Calculated properties

| crystal | case | theory | remark | log10 of the uptake rate on oxidised Cu over that on SiO2 (150 °C) | log10 of the uptake rate on oxidised Cu over that on SiO2 (250 °C) | log10 of the uptake rate on oxidised Cu over that on SiO2 (350 °C) |
|---|---|---|---|---|---|---|
| Cu2O(100) with 5.6 bridging OH per nm² (a model of copper's native oxide) versus amorphous SiO2 with 4.1 OH per nm² | initial uptake of HfCl4 after the inhibitor trimethoxy(propyl)silane (100 Pa; a full layer wherever it stays), precursor at 10 Pa | transition-state theory on r2SCAN+rVV10 (no better than guessing on published processes) | this method missed its lab check on sticking probabilities; first steps on ideal surfaces, not a film's selectivity; one patch of a glass that a learned potential made; the slab has a lower form; this approach missed its lab check on selectivity | 0.0 | 0.0 | 0.0 |